tetragonal thallium indium diselenide by LAK, Reuss's bound, as under hydrostatic pressure → bulk elastic modulus 23 GPa
wurtzite CdSe (P63mc) by r2SCAN → bulk elastic modulus 51 GPa; vs observed: bulk modulus = 53 GPa